Computed values

With HSE06 (partly with r²SCAN force constants) + T-matrix and Boltzmann transport, we obtain for a substitutional phosphorus impurity at the silicon site in 4H-silicon carbide (4H polytype, quasi-cubic (k) Si site, charge +1, no free-carrier scattering, 1e20 defects/cm³, averaged over directions) (remark: the same calculation in r2SCAN missed its lab check on dopants that give free carriers; the defect's scattering is probably a little low) a κph at T = 200 K of 948 W/(m K), a κph at T = 400 K of 289 W/(m K) and a κph at T = 600 K of 168 W/(m K).